{"compound": "ordered Sn0.2Si0.8C", "space_group": "P3m1", "system": "neutral Sn-site vacancy, 40 atoms per supercell", "method": "PBEsol", "remark": "doubtful: the moment doesn't fit the electron count, so bands are partly filled on this k-mesh", "net spin moment of the cell [μB]": 1.127, "largest spin moment on one atom [μB]": 0.338}
{"compound": "In5GaP5Sb", "space_group": "P3m1", "system": "Si substituting for Ga, 1 in 4", "method": "vdW-DF", "remark": "doubtful: the moment doesn't fit the electron count, so bands are partly filled on this k-mesh", "net spin moment of the cell [μB]": 0.769, "largest spin moment on one atom [μB]": 0.163}